Formula & Space group & System & Theory & Remark & Result \\
\hline
(101̄0)-oriented CaPt₂ surface & P6₃/mmc, No. 194 & film 9.3 angstroms in thickness & r2SCAN+SOC & - & density of electronic states g(E) within roughly 0.2 eV on either side of the Fermi level 0.723 states/eV per atom \\
(112̄0)-oriented HgGaSbTe surface & R3m, No. 160 & film 8.9 angstroms in thickness & MS0 & - & conduction band minimum below the vacuum level 4.13 eV \\
V5Mo3 & P4/mmm & - & r2SCAN+rVV10 & - & formation enthalpy -0.11 eV atom⁻¹ \\
Ca2GaAl & Cmcm & Zn substituting for Al, 1 in 8 & r²SCAN & - & energy of substitution 0.10 eV \\
Ti₄C₂AsP & P6̄m2, No. 187 & - & GGA-PBEsol & - & formation enthalpy -1.05 eV atom⁻¹ \\
(111)-oriented L12 YbAl₃ surface & - & film 9.7 angstroms in thickness & GGA-PBEsol & - & surface energy γ 1.43 J/m^2 \\
HfTe4 & P4/mcc & (110) surface, 13.8 Å film & r²SCAN & - & surface energy γ 0.13 J/m^2 \\
(112̄0)-oriented ZnInPS surface & R3m, No. 160 & film 16.0 angstroms in thickness & DFT-LDA & doubtful: it includes the strain energy of another functional's geometry & surface energy γ 0.61 J/m^2 \\
SrH2S2 & P-3m1 & sheet, 1 layer & r2SCAN+D4 & - & hole effective mass mh* harmonically averaged over directions 0.878 mₑ \\
(001)-oriented PuPt surface & Cmcm, No. 63 & film 4.2 angstroms in thickness & PET-OMat-S (machine-learned potential) & - & surface energy γ 1.09 J/m^2 \\
Li & - & (0001) slab, thickness: approx. 15 Å & HSE12 & - & E_vac − EF 3.22 eV \\
Cu2HPS4 & P1 & - & GGA-PBEsol & - & average electronic part of the relative permittivity 8.787; directionally averaged long-wavelength refractive index 2.964 \\
La₂Te₅ & P2₁/m, No. 11 & Cl substituting for Te (site 5 of 5), on 1 of 20 sublattice sites & vdW-DF-cx & - & density of electronic states g(E) within roughly 0.4 eV on either side of the Fermi level 0.292 states/eV per atom \\
MnSn & P6/mmm & (10-11) surface, 4.2 Å film & PBEsol+SOC & - & magnetic moment per atom 1.78 Bohr magnetons per atom \\
(110)-oriented ScHfIr₂ surface & P4/mmm, No. 123 & film 4.4 angstroms in thickness & r²SCAN & - & theoretical bandgap 0.00 eV \\
CsCl-type CaPd & Pm-3m & neutral Pd vacancy, 32-atom cell & r²SCAN & - & density of electronic states g(E) within roughly 0.4 eV on either side of the Fermi level 0.352 states/eV per atom \\
GeSiC & I41md & (100) surface, 10.0 Å film & r²SCAN & - & E_vac − EF 4.70 eV \\
(010)-oriented Cu₂ZnSiS₃Te surface & Cm, No. 8 & film 11.3 angstroms in thickness & HSE & - & ionisation energy 6.21 eV \\
Ga4N2PAs & Cm & (010) surface, 3.5 Å film & DFT-LDA & - & theoretical bandgap 2.14 eV \\
SrP₃ & C2/m, No. 12 & - & OFR2 & - & power reflection coefficient at 589 nm 36.15 %; real part of the complex refractive index at 589 nm 3.861; k (589 nm) 0.747; real part of the complex refractive index at 193 nm 1.751; k (193 nm) 2.396 \\
Sc₄Ge₃ & I4̄3d, No. 220 & Sn substituting for Ge, 16.7% Sn substitution & HSE & - & density of electronic states g(E) within roughly 0.4 eV on either side of the Fermi level 0.385 states/eV per atom \\
(100)-oriented LiFeCl₄ surface & I4̄, No. 82 & film 11.1 angstroms in thickness & GGA-PBEsol & - & ionisation energy 7.48 eV \\
Mg₂ZrPt₃ & P3̄m1, No. 164 & neutral Mg-site vacancy (site 1 of 3), 36-site supercell, all Δμ = 0 relative to the elemental phases & r2SCAN+SOC & doubtful: it includes the strain energy of another functional's geometry & defect formation enthalpy ΔHf 2.89 eV \\
Cs₂AsTe₃ & P2₁/c, No. 14 & neutral As-site vacancy, 24-site supercell, all Δμ = 0 relative to the elemental phases & SevenNet-l3i5 (machine-learned potential) & doubtful: it relaxed to a cell whose proportions differ from the given one's by over 8% & defect formation enthalpy ΔHf 0.20 eV \\
A15 Mo₃Ge & - & Hf substituting for Mo, on 1 of 24 sublattice sites & r²SCAN & - & unit-cell edge length a 4.950 angstrom; average of the 14 shortest interatomic distances from the doping site 2.896 angstrom; lattice volume change on a per-atom basis 0.930 % \\
Pb₂HgS₃ & C2/m, No. 12 & - & DFT-LDA & doubtful & hole effective mass mh* harmonically averaged over directions 0.392 mₑ \\
ZrNi₂Si₂ & I4/mmm, No. 139 & - & HSE & - & density of electronic states g(E) within roughly 0.4 eV on either side of the Fermi level 0.397 states/eV per atom \\
YCu₃P₂ & P1̄, No. 2 & neutral interstitial Cu, 24-site supercell, all Δμ = 0 relative to the elemental phases & HSE & doubtful: it includes the strain energy of another functional's geometry & defect formation enthalpy ΔHf 2.64 eV \\
PdAuCuSn₂ & - & (112̄0) slab, roughly 9 angstroms thick, using the ordered phase's crystallographic axes, outermost tin atoms replaced by indium & GGA-PBEsol & - & E_vac − EF 4.54 eV \\
Tl2ReCl2Br4 & C2/m & (001) surface, 5.9 Å film & r²SCAN & not the ground state & ionisation energy 6.17 eV \\
Nb₂WS₆ & C2/m, No. 12 & - & rVV10 & - & formation enthalpy -0.99 eV atom⁻¹ \\
V2MnRu3 & P4/mmm & - & r²SCAN & not the ground state & softest optical mode frequency at q = 0 (negative if unstable) 120.2 cm^-1 \\